MnFeSi$_{2}$ (Fm$\bar{3}$m, #225)
functional: r2SCAN meta-GGA
net spin moment: 0.12 μB per atom

La$_{3}$AlO$_{6}$ (Cmc2$_{1}$, #36)
functional: r2SCAN meta-GGA
lattice thermal conductivity along the a axis at 300 K from the Boltzmann transport equation with r2SCAN: 2.91 W m-1 K-1
phonon thermal conductivity along b at 300 K from r²SCAN Boltzmann transport calculations: 2.29 W m-1 K-1
lattice thermal conductivity along the c axis at 300 K (BTE, r2SCAN): 4.10 W m-1 K-1
phonon mean free path at 50% cumulative lattice thermal conductivity at 300 K (BTE, r2SCAN): 40.0 nm
directionally averaged lattice thermal conductivity κ$_{l}$ at 300 K for a monoisotopic composition (Peierls–Boltzmann equation, r2SCAN): 3.10 W m-1 K-1
proportion of heat-carrying phonon scattering due to four-phonon interactions in an r2SCAN BTE calculation at 300 K: 6.9 %

BaCeO$_{3}$ (R$\bar{3}$, #148)
functional: r2SCAN meta-GGA
formation energy per atom: -3.36 eV/atom
measured: BaCeO3 (perovskite, Pnma): formation enthalpy = -1688.6 kJ/mol, or -3.5002 eV/atom (powder, 298 K, solution calorimetry)

MgZn$_{2}$N$_{2}$ (P$\bar{3}$m1, #164)
functional: r2SCAN meta-GGA
volumetric mass density: 5.60 g/cm3
energy relative to competing phases: 30 meV per atom
cohesive energy per atom: 3.17 eV/atom

Cu$_{12}$Si$_{3}$S$_{8}$ (Fm$\bar{3}$m, #225), element: Si
functional: r2SCAN-L
average ²⁹Si isotropic magnetic shielding: 487 ppm
site-to-site variation in ²⁹Si isotropic magnetic shielding: 293 ppm

Pr$_{3}$HfSb$_{5}$ (P6$_{3}$/mcm, #193)
functional: r2SCAN meta-GGA
remark: 4f moments left out
net spin moment: 0.00 μB per atom

Sc$_{4}$NiB$_{6}$ (Cmmm, #65)
functional: r2SCAN meta-GGA
mean atomic volume: 11.1 Å³/atom

Na$_{4}$Ca$_{2}$H (P$\bar{3}$m1, #164)
functional: r2SCAN+rVV10
mean atomic volume: 32.5 Å³/atom

Ca3Lu2Ta2Mo3O20 (C2/c)
functional: HSE06 hybrid DFT
calculated direct gap E$_{g}$^dir: 4.80 eV
volumetric mass density: 6.33 g/cm3
energy relative to competing phases: 14 meV per atom

Fe$_{3}$Ni (P4/mmm, #123), (101)-oriented surface
functional: r2SCAN meta-GGA
WF: 4.16 eV

WIrGe$_{3}$ (P$\bar{4}$c2, #116)
functional: r2SCAN+rVV10
remark: the magnetic order is undecided
largest atomic magnetic moment: 0.43 μB
J$_{s}$: 0.09 T
magnitude of the spin polarization at the Fermi level: 17 %
magnetic energy difference ΔE = E$_{other}$ − E$_{FM}$ (lowest-energy other order): 1 meV per magnetic atom

HfMnCo4Al2 (P4/mmm)
functional: r2SCAN meta-GGA
shear modulus: 105 GPa
Young's modulus of elasticity: 266 GPa

MgGeSb$_{2}$ (I$\bar{4}$2d, #122)
functional: HSE06 hybrid DFT
calculated direct gap E$_{g}$^dir: 1.00 eV

Lu$_{2}$Ni$_{2}$O$_{7}$ (Fd$\bar{3}$m, #227), (110)-oriented surface, nonmagnetic calculation
functional: r2SCAN+U
γ$_{surf}$: 1.99 J m-2

Ag$_{3}$Cd$_{3}$GaTe$_{6}$ (R3, #146)
functional: r2SCAN+rVV10
mean atomic volume: 30.2 Å³/atom

Mo2Zn3Ga (P63/mmc), (11-22) surface
functional: r2SCAN meta-GGA
WF: 4.53 eV

Zn$_{2}$ZrTiN$_{4}$ (Pc, #7), (010)-oriented surface
functional: r2SCAN meta-GGA
γ$_{surf}$: 1.43 J m-2

AlGe$_{2}$Si$_{2}$As (Pmn2$_{1}$, #31)
functional: HSE06 hybrid DFT
calculated direct gap E$_{g}$^dir: 1.20 eV

fergusonite YNbO4 (C2/c)
functional: r2SCAN meta-GGA
net spin moment: 0.00 μB per atom

Li6Mg2GeS6 (R-3)
functional: r2SCAN meta-GGA
mean atomic volume: 16.6 Å³/atom

Al$_{2}$TiO$_{5}$ (Pnnm, #58)
functional: r2SCAN meta-GGA
calculated E$_{gap}$: 2.81 eV

Dy$_{2}$PCl$_{2}$ (P$\bar{3}$m1, #164)
functional: r2SCAN meta-GGA
remark: 4f moments left out
net spin moment: 0.00 μB per atom

KTiTaO5 (Pnma)
functional: HSE06 hybrid DFT
calculated E$_{gap}$: 4.77 eV

B$_{6}$TeO$_{12}$ (R$\bar{3}$, #148), (11$\bar{2}$0)-oriented surface
functional: r2SCAN meta-GGA
γ$_{surf}$: 0.25 J m-2

ordered Mg$_{0.25}$Zn$_{0.75}$O (P6$_{3}$mc, #186)
functional: r2SCAN meta-GGA
shear modulus: 44 GPa
Young's modulus of elasticity: 120 GPa

Sm$_{6}$OsO$_{12}$ (R$\bar{3}$, #148)
functional: HSE06 hybrid DFT
remark: 4f levels left out
calculated direct gap E$_{g}$^dir: 1.41 eV

MgAgP (F$\bar{4}$3m, #216), temperature: 300, mass of: Ag, mass: 30.0
functional: Boltzmann equation in PET-MAD, on a structure that the potential relaxed and DFT didn't, with Ag's mass set to 30
coherence fraction κ$_{C}$/κ$_{L}$ at 300 K (MLIP, BTE, one element's mass changed): 2.51 %
proportion of heat-carrying phonon scattering due to 4-phonon interactions at 300 K (Peierls-Boltzmann equation, machine-learning force field, one element assigned a different mass): 12.0 %
Λ$_{50}$ at 300 K (phonon BTE, MLIP, mass of one element changed): 27.7 nm
phonon BTE thermal conductivity in the a direction at 300 K from an ML potential with a modified mass for one atomic species: 5.30 W m-1 K-1
b-axis lattice thermal conductivity κ$_{lat}$ at 300 K with mass substitution on one element (machine-learned interatomic potential, phonon BTE): 5.30 W m-1 K-1
lattice thermal conductivity along the c axis at 300 K (BTE, machine-learning potential) with the atomic mass of one element changed: 5.30 W m-1 K-1

HfTiO4 (Pbcn), (100) surface
functional: r2SCAN meta-GGA
γ$_{surf}$: 1.29 J m-2

chalcopyrite BeCN$_{2}$
functional: r2SCAN+rVV10
net spin moment: 0.00 μB per atom

Na8Pd4TeS7 (Pm)
functional: rev-vdW-DF2
net spin moment: 0.00 μB per atom

YReC2 (P63/mmc)
functional: r2SCAN meta-GGA
mean atomic volume: 12.1 Å³/atom

Nb3TeBr4Cl3 (P3m1)
functional: r2SCAN+rVV10
shear modulus: 15 GPa
Young's modulus of elasticity: 37 GPa